DFT results

Q: What does DFT (PBE) give for tetragonal BaHfO2S (No. 123)?
A: The calculated electronic band gap is 2.0 eV.